Calculated properties

compound, symmetry, case, theory, result
BaCo4Sb2O12, #87, T = 300 K, r²SCAN+U, "median v_g (heat carriers, highest-κ direction) 2.4 km/s; median heat-carrier lifetime in the most thermally conductive direction 12 ps"
B2 CsCl, -, -, r²SCAN+rVV10, one-dimensional r.m.s. amplitude of vibration of cesium atoms at 298 K 0.147 Å; one-dimensional r.m.s. amplitude of vibration of chlorine atoms at 298 K 0.145 Å
BaCuScS3, Cmcm, electrons, HSE06+SOC, peak thermoelectric power factor per relaxation time at room temperature 3.9 ×10¹⁰ W/(m K² s); peak thermoelectric power factor per relaxation time at 600 K 11 ×10¹⁰ W/(m K² s); peak thermoelectric power factor per relaxation time at 900 K 20 ×10¹⁰ W/(m K² s)
Mg14ZnFeO16, P4/mmm, -, r²SCAN+U, specific heat c_v at 298 K 0.834 J/(g K)